With r2SCAN meta-GGA, we obtain for SnGe2SiSe7S (P1) (remark: doubtful) a hole effective mass (harmonic mean over directions) of 0.574 m_0. With MS2, we obtain for a 2D form of hexagonal nickelous chloride (P6$_3$mc, No. 186) (1-layer slab) a hole effective mass (harmonic mean over directions) of 0.831 m_0 and a maximum site-projected spin moment of 1.597 Bohr magnetons. Calculations on MgCd3HgTe5 (Cm) with WC yield a hole effective mass (harmonic mean over directions) of 0.139 m_0. Calculations on tetragonal NaMg$_2$AlS$_4$ (I-42m, No. 121) with BLYP (remark: doubtful) yield a hole effective mass (harmonic mean over directions) of 1.995 m_0.